DFT results

* bare Ru(0001) versus methylated amorphous SiO2 (a model of SiOCH), with 2.8 Si-CH3 and 1.4 OH per nm², initial uptake of bis(acetylacetonato)dicarbonylruthenium after the inhibitor (dimethylamino)trimethylsilane (100 Pa; a layer with a one-molecule gap in each cell wherever it stays, which leaves SiOCH with none), precursor at 10 Pa: transition-state theory on optB88-vdW//r2SCAN+rVV10 (no better than guessing on published processes) (remark: r2SCAN+rVV10 missed its lab check on sticking probabilities; first steps on ideal surfaces, not a film's selectivity; one patch of a glass that a learned potential made; the limits are for a further step that takes 1 s or no time; the slab may have a lower form; this approach missed its lab check on selectivity; uptake on Ru(0001) may be too high) lower bound on the orders of magnitude by which uptake is faster on Ru(0001) than on SiOCH at 150 °C 6.4, upper estimate of log10 of the uptake rate on Ru(0001) relative to SiOCH at 150 °C 9.2